Within PBEsol, ordered Sr0.5Ca0.5PtO3 (C2/m, #12) is found to have a lowest optical phonon at the zone centre (negative if imaginary) of 54.44 cm⁻¹.
La5Cu4Al (P4/mmm) was studied in PET-OMat-S (machine-learned potential), where its lowest optical phonon at the zone centre (negative if imaginary) equals 30.25 cm⁻¹.
BaCo4O7 (P63/m) was studied in PBEsol (remark: not the ground state; doubtful), where its lowest optical phonon at the zone centre (negative if imaginary) equals 56.31 cm⁻¹.
Kr (P6_3/mmc, #194) (-1% uniaxial strain along [1-100]) was studied in HSE06+D3, where its lowest optical phonon at the zone centre (negative if imaginary) equals 17.78 cm⁻¹.
Cu2Mo5 (C2/m, #12) was studied in PBEsol, where its lowest optical phonon at the zone centre (negative if imaginary) equals -89.65 cm⁻¹.
Within PBEsol, AuO2Rb5Se (P4/mmm, #123) is found to have a lowest optical phonon at the zone centre (negative if imaginary) of 36.31 cm⁻¹.
C4H12F4O2Se2Sn2 (P-1, #2) was studied in r2SCAN+D3(BJ), where its lowest optical phonon at the zone centre (negative if imaginary) equals 49.84 cm⁻¹.
Sc3AuIn2 (P4/mmm) was studied in MACE-MPA-0 (machine-learned potential), where its lowest optical phonon at the zone centre (negative if imaginary) equals 55.40 cm⁻¹.
Within SevenNet-l3i5 (machine-learned potential), AlCs2H6Li (Fm-3m, #225) is found to have a lowest optical phonon at the zone centre (negative if imaginary) of -239.1 cm⁻¹.
AuBiRb2 (Cmcm, #63) was studied in PET-OMat-S (machine-learned potential), where its lowest optical phonon at the zone centre (negative if imaginary) equals 24.93 cm⁻¹.
Co3Nb2Ni (R-3m, #166) was studied in MACE-MPA-0 (machine-learned potential), where its lowest optical phonon at the zone centre (negative if imaginary) equals 52.43 cm⁻¹.
Al4IrNi2Pt (Amm2, #38) was studied in MACE-MPA-0 (machine-learned potential), where its lowest optical phonon at the zone centre (negative if imaginary) equals 78.61 cm⁻¹.